First-principles data

| crystal | case | method | remark | C_Q(⁶⁷Zn) [MHz] |
|---|---|---|---|---|
| amorphous indium gallium zinc oxide with an atomic ratio of In:Ga:Zn = 2:1:3 | Zn atom (bonded to 4 O; 2.83 Å from the defect) at an O vacancy holding two H (charge +2; as one H on metal and a hydroxyl; the missing O was bonded to 2 In and 2 Zn; nearest metals In at 2.1 Å, In at 2.2 Å, Zn at 2.6 Å, Zn at 3.1 Å and Zn at 3.2 Å) | LAK on r2SCAN geometries | such values missed their lab check; a learned potential made the glass | 15.7 |